Calculated properties

With N12-SX, we obtain for Sr2HfO4 [Pbam, no. 55] a calculated band gap of 5.23 eV. Calculations on NaAgLiSb [P63mc, no. 186] (biaxially strained by +0.5% in the (0001) plane) with HSE06 hybrid DFT yield a calculated band gap of 0.37 eV.